First-principles data

trigonal PdLi<sub>2</sub>Br<sub>6</sub> (P-31m)
functional: vdW-DF2
cell volume per atom: 28 Å^3/atom

Na5HCl3F (Cm)
functional: DFT (r2SCAN)
theoretical energy gap: 4.7 eV

tetragonal Ti<sub>2</sub>SiAsTe<sub>2</sub> (P-4m2), two-dimensional (2D) nanosheet, 3-layer
functional: DFT (LDA)
remark: doubtful
cleavage energy: 0.3 J m⁻²

triclinic GaInBAs<sub>3</sub> (P1), neutral antisite In on the Ga sublattice (site 1 of 2), supercell size: 24 atoms, reference: pure elements
functional: SevenNet-l3i5 (machine-learned potential)
defect formation energy: 0.2 eV

TiW6 (R-3m), Sc substituting for Ti, 1 in 4
functional: optB88-vdW
density of states N(E) averaged over approximately E<sub>F</sub> ± 0.4 eV: 0.508 states/eV per atom

tetragonal PtSe (P4<sub>2</sub>/m), neutral Ne interstitial, 32-atom simulation cell, Se-rich chemical potentials
functional: PET-MAD-S 1.6 (machine-learned potential)
defect formation energy: 2.7 eV

hexagonal Cu<sub>2</sub>Ca<sub>2</sub>PAs (P-6m2), (11-20) surface plane, slab thickness = 4.1 Å
functional: N12-SX
theoretical energy gap: 1.6 eV

tetragonal AgTiZr (I4mm), (110) surface plane, slab thickness = 8.7 Å
functional: r2SCAN+SOC
surface formation energy: 1.9 J m⁻²

L12 Rh<sub>3</sub>V, Fe incorporated on the vanadium sublattice, site fraction 1/8
functional: DFT-PBEsol
density of states N(E) averaged over approximately E<sub>F</sub> ± 0.4 eV: 0.777 states/eV per atom
spin polarization near the Fermi level: 5.28 %
net spin magnetisation per cell: 4.142 Bohr magnetons
max. atomic spin moment m<sub>s</sub>: 3.114 Bohr magnetons

monoclinic WTa<sub>10</sub> (C2/m)
functional: PET-OMat-S (machine-learned potential)
frequency of the lowest Γ-point optical mode (negative values denote imaginary frequencies): 81.32 cm⁻¹

K2AcBiSe4 (P2/m), Ba substituting for Ac, 1 in 4
functional: DFT (r2SCAN)
ΔE<sub>sub</sub>: 2.4 eV

AlNbO4 (I41md)
functional: vdW-DF2
hole effective mass (harmonic mean over directions): 1.867 mₑ

trigonal Bi<sub>2</sub>Hg (P-3m1)
functional: r2SCAN+D3(BJ)+SOC
remark: doubtful
⟨v<sub>F</sub>⟩: 5.451 10⁵ m/s

monoclinic Cu<sub>5</sub>Mo (P2/m)
functional: DFT-PBEsol
cell volume per atom: 12 Å^3/atom

orthorhombic TaK<sub>7</sub>As<sub>4</sub> (Pmn2<sub>1</sub>), neutral As vacancy defect (8-fold site), cell size N<sub>atoms</sub> = 24
functional: DFT-PBEsol
theoretical electronic gap between occupied and empty levels: 0.208 eV

hexagonal Sn<sub>3</sub>Zr<sub>5</sub>N (P6<sub>3</sub>/mcm)
functional: HISS
density of states N(E) averaged over approximately E<sub>F</sub> ± 0.4 eV: 0.390 states/eV per atom

tetragonal Mn<sub>3</sub>Cr<sub>2</sub>V (P4/mmm), (110) surface plane, slab thickness = 9.9 Å
functional: BEEF-vdW
density of states N(E) averaged over approximately E<sub>F</sub> ± 0.2 eV: 1.112 states/eV per atom

tetragonal BiYO<sub>2</sub>I<sub>2</sub> (P4mm)
functional: BEEF-vdW
remark: without LO-TO splitting
highest optical phonon frequency at Γ: 455 cm⁻¹

cubic ZrSc<sub>3</sub>O (Pm-3m), neutral Zr vacancy defect, supercell size: 40 atoms, reference: pure elements
functional: DFT (r2SCAN)
defect formation energy: 0.7 eV

tetragonal CoRu<sub>2</sub>Cr (P4/mmm), neutral Co vacancy defect, supercell size: 32 atoms, reference: pure elements
functional: r2SCAN+rVV10
remark: doubtful
defect formation energy: 2.6 eV

tetragonal NiRh<sub>2</sub>Ti (P4/mmm), neutral Ni vacancy defect, supercell size: 32 atoms, reference: pure elements
functional: r2SCAN+rVV10
defect formation energy: 2.4 eV

monoclinic IrCs<sub>4</sub>S<sub>4</sub> (C2/m)
functional: DFT (r2SCAN)
remark: not the ground state
compression modulus: 16 GPa

monoclinic Sc<sub>2</sub>Se<sub>3</sub> (P2<sub>1</sub>/m), (010) surface plane, slab thickness = 9.5 Å
functional: DFT (LDA)
electron affinity (EA): 4.7 eV

tetragonal Hf<sub>3</sub>Si<sub>2</sub> (P4/mbm), Nb incorporated on the Hf sublattice (6-fold site), x_Nb = 8.33%
functional: DFT (LDA)
density of states N(E) averaged over approximately E<sub>F</sub> ± 0.4 eV: 0.603 states/eV per atom

Cd3Zn2S5 (Cm)
functional: hybrid DFT (HSE06)
cell volume per atom: 23 Å^3/atom

PbSnPo2 (R-3m)
functional: DFT-PBEsol
remark: without LO-TO splitting
highest optical phonon frequency at Γ: 102 cm⁻¹

zinc-blende HgSe (F-43m), In incorporated on the Hg sublattice, site fraction 1/16
functional: DFT (r2SCAN)
a-axis length: 6.202 Å
mean dopant–neighbour distance over the 4 closest atoms: 2.633 Å
relative change in mean atomic volume: 0.887 %

Fe2As2SbP (C2/m)
functional: PET-OMat-S (machine-learned potential)
v<sub>t</sub> (polycrystal): 3.293 km/s
θ<sub>D</sub> from the mean sound velocity: 432.9 K

tetragonal Ga<sub>2</sub>Ti<sub>2</sub>Y (I4/mmm), (100) surface plane, slab thickness = 4.0 Å
functional: DFT (r2SCAN)
density of states N(E) averaged over approximately E<sub>F</sub> ± 0.2 eV: 0.712 states/eV per atom
spin polarization near the Fermi level: 30.50 %
max. atomic spin moment m<sub>s</sub>: 1.117 Bohr magnetons

monoclinic Ga<sub>3</sub>Ta<sub>4</sub>Hf<sub>4</sub>Si (P2)
functional: PET-OMat-S (machine-learned potential)
formation energy: -0.4 eV/atom

hexagonal Bi<sub>2</sub>Si<sub>3</sub>O<sub>9</sub> (P6<sub>3</sub>/m), Ge incorporated on the O sublattice (next to 2 Si), site fraction 1/18
functional: DFT-PBEsol
ΔE<sub>sub</sub>: 7.5 eV

orthorhombic Ni<sub>5</sub>Ir (Amm2), (010) surface plane, slab thickness = 6.4 Å
functional: DFT (r2SCAN)
magnetic moment: 0.8 μB per atom